Calculated properties

- Mg2Cu2Au3 (space group Cmmm): r2SCAN meta-GGA L* (CIELAB colour) 89, a* value 2, b* value 4, C*ab 5
- scandium(III) selenide (space group P-31c): r2SCAN meta-GGA ⟨V_Bader⟩(Sc) 10.8 Å^3, ⟨V_Bader⟩(Se) 33.9 Å^3